{"compound": "nitrided SiO₂ on the 4H-SiC{0001} faces", "system": "Si atom (bonded to 4 O at 1.60 to 1.63 Å; 4.6 Å from the defect's centre; 4.9 Å into the amorphous SiO2 from the interface at the Si face (0001) of 4H-SiC) at interstitial H (charge +1; 1.6 Å into the amorphous SiO2 from the interface at the Si face (0001) of 4H-SiC) in a stack", "method": "PBEsol ΔSCF on HSE06 geometries", "remark": "atoms' shifts narrowly missed their lab check; one small model of the interface; the frozen core made Si's shifts 12% too large in test molecules", "Si 2p core-level shift relative to the same atom in the defect-free structure [eV]": 0.19, "initial-state term of ΔEB(Si 2p) relative to the same atom in the defect-free model [eV]": 0.21, "contribution of final-state screening to the silicon 2p XPS shift compared with the same atom without the defect [eV]": -0.02}
{"compound": "SiO2 on Si3N4 (model 2)", "system": "Si atom (bonded to 3 N at 1.79 to 1.97 Å; 0.0 Å from the defect's centre; 2.5 Å into the amorphous Si3N4 from the interface) at a Si dangling bond (backed by three N) (charge -1; 2.5 Å into the amorphous Si3N4 from the interface) in a stack", "method": "HSE06 ΔSCF", "remark": "atoms' shifts narrowly missed their lab check; one small model of the interface; the frozen core made Si's shifts 12% too large in test molecules", "ΔEB(Si 2p) referenced to the average line position inside the a-Si₃N₄ layer without the defect [eV]": -2.10}